According to PBE+D3(BJ), VBiN₂Br₂ (Amm2) has a heat of formation of 0.54 eV per atom.
According to DFT (LDA), GaInNAs (P3m1) has a heat of formation of -0.27 eV per atom.
At the DFT (LDA) level, TaHfB₂ (P4/mmm) shows a heat of formation of -0.56 eV per atom.
At the LAK level, NbSnTe4 (P3m1) (remark: doubtful: it includes the strain energy of another functional's geometry) shows a heat of formation of -0.07 eV per atom.
According to DFT-PBEsol, B₂Al₃As₄Sb (Cm) has a heat of formation of 0.06 eV per atom.
At the DFT (LDA) level, GaIn₂PSb₂ (Imm2) shows a heat of formation of -0.11 eV per atom.
At the optB88-vdW level, AuBi3 (P4/mmm) (remark: doubtful: it includes the strain energy of another functional's geometry) shows a heat of formation of 0.14 eV per atom.
According to DFT-r2SCAN, HfGe₃O₈ (C2/m) (remark: doubtful: it includes the strain energy of another functional's geometry) has a heat of formation of -2.31 eV per atom.